Simulation summary

Formula	Symmetry	Theory	Result
YbMnF₇	P2₁, #4	r2SCAN+U	mean Bader charge (Yb) 2.41 e; mean Bader charge (Mn) 2.31 e; mean Bader charge (F) -0.67 e
MnTh₂N₃	Immm, #71	r²SCAN	elastic constant (C11) 314 GPa; elastic constant (C12) 110 GPa; elastic constant (C13) 125 GPa; elastic constant (C22) 403 GPa; elastic constant (C23) 132 GPa; elastic constant (C33) 383 GPa
ZrRh₂Si₂	I4/mmm, #139	r²SCAN	reflectance (450 nm) 44 %; reflectance (550 nm) 55 %; reflectance (633 nm) 57 %; reflectance (650 nm) 58 %
Ti₅RhGa₆	Immm, #71	r²SCAN	resistivity times mean free path along worst axis 20.8 ×10⁻¹⁶ Ω m²
La₂CuAu	Pmn2₁, #31	r²SCAN	electrons per atom (filled shells, Au 5d) 9.5; band centre from the Fermi level (filled shells, Au 5d) -5.24 eV
melilite-type Sr₂MnSi₂O₇	-	r2SCAN+U	mean Bader basin volume (Sr) 17.4 Å³; mean Bader basin volume (Mn) 12.1 Å³; mean Bader basin volume (Si) 2.9 Å³; mean Bader basin volume (O) 16.9 Å³
Sr₃BiTe₄	I4/mmm, #139	r2SCAN+rVV10	unscreened plasma energy of free electrons 3.96 eV; least unscreened plasma energy over polarisations 0.17 eV; lowest plasmon 1.93 eV; width of clear window above plasmon 0.50 eV; sunlight absorbed by an opaque piece 53 %; daylight through a 10 nm film 89 %
RhCuZnGa	F-43m	r²SCAN	states at the Fermi level per eV per atom of its element (Rh 4d) 0.64; states at the Fermi level per eV per atom of its element (Cu 3d) 0.12; states at the Fermi level per eV per atom of its element (Zn 3d) 0.012; states at the Fermi level per eV per atom of its element (Ga 4s) 0.060; states at the Fermi level per eV per atom of its element (Ga 4p) 0.44
Ti₃Nb₃GeSi₂	P6̄2m, #189	r²SCAN	bulk modulus 174 GPa
CrNi₂Pt	I4̄m2, #119	r²SCAN	nearest neighbours (Cr–Ni) 2.57 Å; nearest neighbours (Ni–Pt) 2.57 Å
LiSiF5	C2/c	r²SCAN	mean electron mass 0.68 electron masses
HfNiRhIr	Pmmm, #47	r²SCAN	absorption of a small sphere in water (400 to 700 nm) 8.8 μm²/μm³; absorption of a small sphere in water (700 to 1350 nm) 5.1 μm²/μm³
LaGe₃	R3̄m, #166	r²SCAN	absorption of a small sphere in water (400 to 700 nm) 13 μm²/μm³; absorption of a small sphere in water (700 to 1350 nm) 3.7 μm²/μm³
KSrVF₆	P3̄1c, #163	r2SCAN+U	net moment 0.2 μB per atom
Sr2CaCu2O4Cl2	I4/mmm	r²SCAN	volume 15 Å³ per atom
neltnerite (CaMn₆SiO₁₂)	-	r2SCAN+U	electron mass (in the ab plane) 2.7 m_e; electron mass (along c) 3.6 m_e
ScTi₂Pt₃	P2/m, #10	r²SCAN	mean Bader basin volume (Sc) 9.8 Å³; mean Bader basin volume (Ti) 9.9 Å³; mean Bader basin volume (Pt) 22.4 Å³
K2Li2NpO4	C2/m	r²SCAN	electron density of states mass 7.4 m_e; effective density of conduction states at 300 K 5e+20 per cm³; distance to the next conduction band of its spin 0.10 eV; hole density of states mass 19 m_e; effective density of valence states at 300 K 2e+21 per cm³; distance to the next valence band of its spin 0.07 eV
Cs₂AmTe₃O₁₂	R3̄m, #166	r²SCAN	field gradient Vzz (Cs) -2.32 ×10²¹ V/m²; field gradient's asymmetry (Cs) 0.00; quadrupole coupling size (Cs) 0.193 MHz; highest NQR line (Cs) 0.041 MHz; field gradient Vzz (Te) -18.2 ×10²¹ V/m²; field gradient's asymmetry (Te) 0.30
BaAu2Si2	I4/mmm	r²SCAN	resistivity times mean free path along worst axis 14.9 ×10⁻¹⁶ Ω m²
Na₅TiCl₈	Cmmm, #65	r2SCAN+U+rVV10	mean Bader basin volume (Na) 9.0 Å³; mean Bader basin volume (Ti) 9.5 Å³; mean Bader basin volume (Cl) 34.1 Å³
Y6Te3Se2S	C2/m	r2SCAN+rVV10	unscreened plasma energy of free electrons 2.61 eV; least unscreened plasma energy over polarisations 1.36 eV; lowest plasmon 16.51 eV; plasmonic quality −ε1/ε2 at 633 nm 0.38; sunlight absorbed by an opaque piece 50 %; daylight through a 10 nm film 51 %
CsBaHgBr₅	C2/c, #15	r2SCAN+rVV10	energy of formation -1.6 eV per atom
KIO₄	I4₁/a, #88	r²SCAN	gap slope with pressure -7.0 meV/GPa; calculated gap slope with log volume 0.18 eV; calculated least direct gap slope with log volume 0.24 eV; hydrostatic bulk modulus 26.1 GPa
NiRuSe4	P21/c	r2SCAN shifted to the HSE06 gap	refractive index at 589 nm (at 36° from c) 4.54; refractive index at 589 nm (along b) 4.78; refractive index at 589 nm (at 36° from a) 4.90
Cs₂PdPt₃O₆	R3̄m, #166	r²SCAN	electrons per atom (filled shells, Cs 5p) 5.9; band centre from the valence band top (filled shells, Cs 5p) -9.45 eV; electrons per atom (filled shells, Pd 4d) 8.0; band centre from the valence band top (filled shells, Pd 4d) -4.71 eV; electrons per atom (filled shells, Pt 5d) 8.3; band centre from the valence band top (filled shells, Pt 5d) -2.74 eV
Sr₂Rh₂Ge	C2/c, #15	r²SCAN	interband ε2 (3 eV) 8.6; interband ε2 (5 eV) 4.3
SrV₂O₆	C2/m, #12	r²SCAN	electron density of states mass 5.8 m_e; effective density of conduction states at 300 K 3.5e+20 per cm³; distance to the next conduction band 0.12 eV; hole mass 2.1 m_e; hole density of states mass 4.0 m_e; effective density of valence states at 300 K 2e+20 per cm³
CsAgHfSe₃	P2₁/m, #11	r2SCAN+rVV10 shifted to the HSE06 gap	calculated onset above band gap 0.40 eV; onset of direct absorption at 10 per μm 2.83 eV; direct absorption at 589 nm 1.7 per μm; efficiency of an ideal solar cell 0.5 μm thick by direct absorption 19.8 %
La3ScAl8	P3m1	r²SCAN	nearest neighbours (Al–Al) 2.75 Å; nearest neighbours (Sc–Al) 3.25 Å; nearest neighbours (La–Al) 3.26 Å
Pd₃Be	Cmcm, #63	r²SCAN	plasma frequency 5.38 eV; rms Fermi velocity 6.94 ×10⁵ m/s; resistivity times mean free path 12.1 ×10⁻¹⁶ Ω m²; lowest plasma frequency 4.64 eV; highest plasma frequency 6.25 eV; resistivity times mean free path along best axis 9.42 ×10⁻¹⁶ Ω m²
La₅CoAg₂	Pbam, #55	r²SCAN	states at the Fermi level 1.14 per eV per atom